Formula & Symmetry & System & Functional & Remark & Result \\
\hline
Mg$_3$Y$_3$PtSi$_2$ & #189 & (10$\bar{1}$0) surface, 18.6 Å film & r²SCAN & - & mean distance to the closest neighbouring atom 2.820 angstrom; extent of the slab's atomic coordinates along the surface normal 17.46 angstrom; closest atom–atom distance 2.693 angstrom \\
D8m pentavanadium trisilicide & - & (101) surface, 10.4 Å film & r²SCAN & - & mean distance to the closest neighbouring atom 2.437 angstrom; extent of the slab's atomic coordinates along the surface normal 9.045 angstrom; closest atom–atom distance 2.369 angstrom \\
Ru3B & Cmcm & (110) surface, 5.3 Å film & r²SCAN & - & mean distance to the closest neighbouring atom 2.078 angstrom; extent of the slab's atomic coordinates along the surface normal 4.271 angstrom; closest atom–atom distance 2.002 angstrom \\
Sc$_3$ZnAl$_3$Si$_2$ & #189 & (10$\bar{1}$0) surface, 5.8 Å film & r²SCAN & - & mean distance to the closest neighbouring atom 2.612 angstrom; extent of the slab's atomic coordinates along the surface normal 4.579 angstrom; closest atom–atom distance 2.542 angstrom \\
Ta$_3$Al & #63 & (001) surface, 9.3 Å film & r²SCAN & - & mean distance to the closest neighbouring atom 2.763 angstrom; extent of the slab's atomic coordinates along the surface normal 7.636 angstrom; closest atom–atom distance 2.746 angstrom \\
Hf$_2$Au$_2$In & #136 & (101) surface, 10.2 Å film & r²SCAN & - & mean distance to the closest neighbouring atom 2.780 angstrom; extent of the slab's atomic coordinates along the surface normal 8.562 angstrom; closest atom–atom distance 2.692 angstrom \\
Zr$_3$Co$_2$PtAl$_3$ & #189 & (10$\bar{1}$0) surface, 18.0 Å film & r²SCAN & - & mean distance to the closest neighbouring atom 2.568 angstrom; extent of the slab's atomic coordinates along the surface normal 16.62 angstrom; closest atom–atom distance 2.463 angstrom \\
Y3Pd & Pnma & (100) surface, 3.5 Å film & PBEsol & - & mean distance to the closest neighbouring atom 2.852 angstrom; extent of the slab's atomic coordinates along the surface normal 3.062 angstrom; closest atom–atom distance 2.837 angstrom \\
K2CdGeSe4 & I-4 & (100) surface, 7.5 Å film & HSE06 & - & mean distance to the closest neighbouring atom 2.614 angstrom; extent of the slab's atomic coordinates along the surface normal 6.273 angstrom; closest atom–atom distance 2.274 angstrom \\
Cu$_2$NiO$_3$ & #59 & (010) surface, 18.7 Å film & PBEsol & not the ground state & mean distance to the closest neighbouring atom 1.940 angstrom; extent of the slab's atomic coordinates along the surface normal 16.83 angstrom; closest atom–atom distance 1.894 angstrom \\
ScRuNiSi2 & I-4m2 & (100) surface, 7.7 Å film & r²SCAN & - & mean distance to the closest neighbouring atom 2.394 angstrom; extent of the slab's atomic coordinates along the surface normal 6.031 angstrom; closest atom–atom distance 2.241 angstrom \\
CaAuAgIn & #216 & (110) surface, 4.9 Å film & r²SCAN & - & mean distance to the closest neighbouring atom 2.872 angstrom; extent of the slab's atomic coordinates along the surface normal 2.987 angstrom; closest atom–atom distance 2.810 angstrom \\
Ta$_2$Cr & #139 & (001) surface, 19.3 Å film & r²SCAN & - & mean distance to the closest neighbouring atom 2.647 angstrom; extent of the slab's atomic coordinates along the surface normal 17.44 angstrom; closest atom–atom distance 2.592 angstrom \\
MgPdGa & #62 & (010) surface, 8.3 Å film & r²SCAN & - & mean distance to the closest neighbouring atom 2.580 angstrom; extent of the slab's atomic coordinates along the surface normal 6.467 angstrom; closest atom–atom distance 2.493 angstrom \\
Ti$_5$CrRh$_4$ & #123 & (110) surface, 6.3 Å film & PBEsol & - & mean distance to the closest neighbouring atom 2.583 angstrom; extent of the slab's atomic coordinates along the surface normal 4.552 angstrom; closest atom–atom distance 2.518 angstrom \\
ScRu$_2$P$_2$ & #139 & (100) surface, 4.0 Å film & r²SCAN & - & mean distance to the closest neighbouring atom 2.334 angstrom; extent of the slab's atomic coordinates along the surface normal 2.279 angstrom; closest atom–atom distance 2.261 angstrom \\
Ti$_2$NiAl$_3$ & #194 & (10$\bar{1}$0) surface, 13.2 Å film & PBEsol & - & mean distance to the closest neighbouring atom 2.565 angstrom; extent of the slab's atomic coordinates along the surface normal 12.04 angstrom; closest atom–atom distance 2.431 angstrom \\
Ru2CoAl2 & I4/mmm & (001) surface, 14.0 Å film & r²SCAN & - & mean distance to the closest neighbouring atom 2.514 angstrom; extent of the slab's atomic coordinates along the surface normal 12.24 angstrom; closest atom–atom distance 2.467 angstrom \\
K$_4$ZnSb$_2$ & #166 & (10$\bar{1}$0) surface, 5.1 Å film & r²SCAN & - & mean distance to the closest neighbouring atom 2.974 angstrom; extent of the slab's atomic coordinates along the surface normal 7.617 angstrom; closest atom–atom distance 2.442 angstrom \\
MgCdZnSe$_3$ & #44 & (010) surface, 6.2 Å film & HSE06 & - & mean distance to the closest neighbouring atom 2.508 angstrom; extent of the slab's atomic coordinates along the surface normal 4.532 angstrom; closest atom–atom distance 2.428 angstrom \\
FrICl2(10-10) slab & R-3m & 10.9 Å film & HSE06 & - & mean distance to the closest neighbouring atom 2.819 angstrom; extent of the slab's atomic coordinates along the surface normal 9.572 angstrom; closest atom–atom distance 2.481 angstrom \\
CaLaCo4P4 & P4/mmm & (101) surface, 7.1 Å film & r²SCAN & - & mean distance to the closest neighbouring atom 2.312 angstrom; extent of the slab's atomic coordinates along the surface normal 6.110 angstrom; closest atom–atom distance 2.105 angstrom \\
ordered InP$_{0.4}$As$_{0.6}$ & #5 & (100) surface, 9.5 Å film & HSE06 & - & mean distance to the closest neighbouring atom 2.574 angstrom; extent of the slab's atomic coordinates along the surface normal 8.629 angstrom; closest atom–atom distance 2.378 angstrom \\
BaPb3 & R-3m & (0001) surface, 5.7 Å film & r²SCAN & - & mean distance to the closest neighbouring atom 3.331 angstrom; extent of the slab's atomic coordinates along the surface normal 3.324 angstrom; closest atom–atom distance 3.198 angstrom \\
Rh$_4$Pt$_5$Zn & #123 & (101) surface, 5.4 Å film & PBEsol & - & mean distance to the closest neighbouring atom 2.545 angstrom; extent of the slab's atomic coordinates along the surface normal 4.920 angstrom; closest atom–atom distance 2.431 angstrom \\
Mn$_2$Co$_3$Si & #65 & (010) surface, 6.0 Å film & PBEsol & - & mean distance to the closest neighbouring atom 2.359 angstrom; extent of the slab's atomic coordinates along the surface normal 4.107 angstrom; closest atom–atom distance 2.288 angstrom \\
cadmium sulfide & #136 & - & r²SCAN & doubtful & mean distance to the closest neighbouring atom 2.518 angstrom \\
PtCuAl & #216 & (110) surface, 4.1 Å film & r²SCAN & - & mean distance to the closest neighbouring atom 2.442 angstrom; extent of the slab's atomic coordinates along the surface normal 2.187 angstrom; closest atom–atom distance 2.399 angstrom \\
Al$_2$Te$_5$ & #12 & 2D slab, 1 layer & HSE06+D3 & - & mean distance to the closest neighbouring atom 2.653 angstrom; thickness d from the bottommost to the topmost atom 4.056 angstrom; a-axis lattice constant 4.138 angstrom; unit cell dimension b 16.10 angstrom \\
NiRhF6 & R-3 & (10-10) surface, 4.3 Å film & r²SCAN & - & mean distance to the closest neighbouring atom 1.888 angstrom; extent of the slab's atomic coordinates along the surface normal 4.796 angstrom; closest atom–atom distance 1.759 angstrom \\
Ca$_6$AuSb$_2$ & #189 & (10$\bar{1}$0) surface, 21.3 Å film & r²SCAN & - & mean distance to the closest neighbouring atom 3.156 angstrom; extent of the slab's atomic coordinates along the surface normal 19.71 angstrom; closest atom–atom distance 3.045 angstrom \\
Ga2Sn2Bi & I4/mmm & (101) surface, 11.2 Å film & r²SCAN & - & mean distance to the closest neighbouring atom 2.776 angstrom; extent of the slab's atomic coordinates along the surface normal 11.30 angstrom; closest atom–atom distance 2.628 angstrom \\